At the LAK on r2SCAN geometries level, an O atom (bonded to 2 In and 1 Ga; 3.92 Å from the defect) at an O vacancy (charge +2; the missing O was bonded to 1 In and 2 Ga; nearest metals Ga at 1.9 Å, Ga at 2.1 Å, In at 2.4 Å, In at 3.4 Å and In at 3.6 Å) in amorphous In-Ga oxide (In:Ga = 1:1) (remark: such values missed their lab check; a learned potential made the glass) shows a ¹⁷O quadrupole coupling C_Q (eQV_zz/h) of 5.15 MHz.
At the LAK on r2SCAN geometries level, an O atom (bonded to 2 In and 2 Ga; 3.16 Å from the defect) at an O vacancy (charge 0; the missing O was bonded to 3 Ga; nearest metals Ga at 1.4 Å, Ga at 1.6 Å, Ga at 2.3 Å, In at 3.2 Å and In at 3.7 Å) in indium gallium oxide (amorphous, 1 In per 2 Ga) (remark: such values missed their lab check; a learned potential made the glass; includes a lasting rearrangement of the glass) shows a ¹⁷O quadrupole coupling C_Q (eQV_zz/h) of 3.14 MHz.
According to DFT-r2SCAN, an O atom (bonded to 2 Ga and 2 Zn; to 2 Ga and 1 Zn without the defect; 3.30 Å from the defect) at interstitial H (charge +1; as a hydroxyl; nearest metals Ga at 2.4 Å, Zn at 2.6 Å, Zn at 2.6 Å, Ga at 2.6 Å and Zn at 2.7 Å) in gallium zinc oxide (amorphous, 1 Ga per 1 Zn) (remark: such values missed their lab check; a learned potential made the glass) has a ¹⁷O quadrupole coupling C_Q (eQV_zz/h) of 3.31 MHz and a η_Q of 0.45.
At the r2SCAN with semicore states level, an O atom (bonded to 3 In at 2.13 to 2.22 Å) in amorphous In-Ga oxide (In:Ga = 3:1) (defect-free, quenched sample 8) (remark: such values missed their lab check; a learned potential made the glass) shows a ¹⁷O quadrupole coupling C_Q (eQV_zz/h) of 3.02 MHz.
At the HSE06 on r2SCAN geometries level, an O atom (bonded to 4 Zn; 3.31 Å from the defect) at an O vacancy holding two H (charge 0; as two H on metals; the missing O was bonded to 4 Zn; nearest metals Zn at 1.7 Å, Zn at 2.0 Å, Zn at 2.1 Å, Zn at 2.6 Å and In at 3.1 Å) in indium zinc oxide (amorphous, 1 In per 5 Zn) (remark: such values missed their lab check; a learned potential made the glass) shows a ¹⁷O quadrupole coupling C_Q (eQV_zz/h) of 2.62 MHz.
At the DFT-r2SCAN level, an O atom (bonded to 2 In, 1 Ga and 1 Zn; 2.84 Å from the defect) at an O vacancy holding one H (charge +1; as H on metal; the missing O was bonded to 1 Ga and 3 Zn; nearest metals Zn at 1.8 Å, Zn at 1.8 Å, Zn at 2.2 Å, Ga at 2.7 Å and Zn at 3.3 Å) in amorphous In-Ga-Zn-O (In:Ga:Zn = 1:1:2) (remark: such values missed their lab check; a learned potential made the glass) shows a ¹⁷O quadrupole coupling C_Q (eQV_zz/h) of -3.34 MHz and a η_Q of 0.49.
At the LAK on r2SCAN geometries level, an O atom (bonded to 3 In; 3.87 Å from the defect) at interstitial H (charge -1; as a hydroxyl; nearest metals In at 2.6 Å, In at 2.7 Å, In at 2.7 Å, In at 2.9 Å and In at 2.9 Å) in non-crystalline In2O3 (remark: such values missed their lab check; a learned potential made the glass; metals trap two of the electrons, and in HSE06 such forms are almost never as stable as charge +1; includes a lasting rearrangement of the glass) shows a ¹⁷O quadrupole coupling C_Q (eQV_zz/h) of 4.45 MHz.
At the LAK on r2SCAN geometries level, an O atom (bonded to 3 In and 1 Zn at 2.09 to 2.47 Å) in amorphous In-Zn oxide (In:Zn = 2:1) (defect-free, quenched sample 3) (remark: such values missed their lab check; a learned potential made the glass) shows a ¹⁷O quadrupole coupling C_Q (eQV_zz/h) of 1.90 MHz.
At the LAK on r2SCAN geometries level, an O atom (bonded to 2 Ga and 1 Zn; 3.38 Å from the defect) at interstitial H (charge -1; as a hydroxyl; nearest metals Ga at 2.4 Å, Zn at 2.7 Å, Ga at 2.8 Å, Ga at 3.0 Å and Ga at 3.0 Å) in gallium zinc oxide (amorphous, 2 Ga per 1 Zn) (remark: such values missed their lab check; a learned potential made the glass; metals trap two of the electrons) shows a ¹⁷O quadrupole coupling C_Q (eQV_zz/h) of 5.60 MHz.
According to LAK on r2SCAN geometries, an O atom (bonded to 2 In and 1 Ga; 1.80 Å from the defect) at interstitial H (charge +1; as a hydroxyl; nearest metals Ga at 2.5 Å, In at 2.7 Å, In at 2.9 Å, Zn at 3.1 Å and Ga at 3.1 Å) in amorphous In-Ga-Zn oxide (In:Ga:Zn = 2:3:1) (remark: such values missed their lab check; a learned potential made the glass; the sign means little, as η is near 1) has a ¹⁷O quadrupole coupling C_Q (eQV_zz/h) of -3.71 MHz.
According to DFT-r2SCAN, an O atom (bonded to 1 In and 2 Ga; 3.53 Å from the defect) at an O vacancy (charge +2; the missing O was bonded to 1 In and 2 Ga; nearest metals Ga at 1.9 Å, In at 2.2 Å, Ga at 2.3 Å, Ga at 3.2 Å and Ga at 3.3 Å) in indium gallium oxide (amorphous, 1 In per 5 Ga) (remark: such values missed their lab check; a learned potential made the glass) has a ¹⁷O quadrupole coupling C_Q (eQV_zz/h) of 5.75 MHz and a η_Q of 0.47.
According to LAK on r2SCAN geometries, an O atom (bonded to 3 Ga; to 3 Ga and 1 Zn without the defect; 3.62 Å from the defect) at an O vacancy holding one H (charge -1; as H on metal; the missing O was bonded to 2 Ga and 1 Zn; nearest metals Ga at 1.4 Å, Ga at 2.1 Å, Zn at 2.6 Å, Ga at 2.9 Å and Ga at 3.1 Å) in amorphous In-Ga-Zn-O (In:Ga:Zn = 1:2:1) (remark: such values missed their lab check; a learned potential made the glass; it may ionize in a larger cell; metals trap two of the electrons, and in HSE06 such forms are almost never as stable as charge +1) has a ¹⁷O quadrupole coupling C_Q (eQV_zz/h) of 3.68 MHz.